Simulation summary

Task: estimate the r²SCAN+rVV10 result for SnGeP4Te8 [C2/m].
Answer: mean distance from the P site to its 6 nearest neighbours 2.836 Å

Q: What does GGA-PBEsol give for CuAgPO3 [Pc]?
A: The mean distance from the P site to its 6 nearest neighbours is 2.092 Å.